Simulation summary

ScHfN2 (R-3m), neutral Hf vacancy, supercell of 28 atoms by r²SCAN → mean density of states in a window of roughly ±0.4 eV centred on E_F 0.155 states/eV per atom
KNa2YBr5Cl (P1) by PET-MAD-S 1.6 (machine-learned potential) → formation energy -2.15 eV/atom
MoAl12 (Im-3), Mo-site Nb, 1 of 4 replaced by vdW-DF2 (remark: doubtful: it includes the strain energy of another functional's geometry) → substitution energy 0.39 eV
γ-TiAl (P4/mmm), Cu substituting for Al, 1 in 16 by r²SCAN → substitution energy 0.85 eV